compound & space group & case & functional & remark & result \\
\hline
Cs$_{2}$LiMnC$_{6}$N$_{6}$ & Fm$\bar{3}$m, No. 225 & - & PBE & - & net spin moment 0.1 μB per atom \\
AuAlSb4O12 & P2/m & -0.8% biaxial strain in the (010) plane & PBE & doubtful & DOS near E$_{F}$ (about ±0.4 eV) 0.101 states/eV per atom \\